Q: What does rev-vdW-DF2 give for HCl* → Cl* + H* on Cl-precovered Ir(111) (7.8 Cl atoms/nm²) (slab cell with a surface area of 1.03 nm²) (remark: the search may have missed a lower arrangement of the layer)?
A: The Cl-H bond length in the transition state (breaking bond) is 1.47 Å, the abs(ν$_{imag}$) at the TS, rigid slab is 490 1/cm, the net atomic Bader charges summed over the adsorbate in the transition state is -0.02 e and the zero-point vibrational energy correction to the forward reaction barrier is -0.09 eV.

Task: estimate the rev-vdW-DF2 result for the reaction HCl* → Cl* + H* on Si-terminated NiSi2(111) precovered with 10.4 Si per nm² (1.15 nm² cell).
Answer: Cl-H bond length in the transition state (breaking bond) 1.68 Å, abs(ν$_{imag}$) at the TS, rigid slab 496 1/cm, net atomic Bader charges summed over the adsorbate in the transition state -0.59 e and zero-point vibrational energy correction to the forward reaction barrier -0.08 eV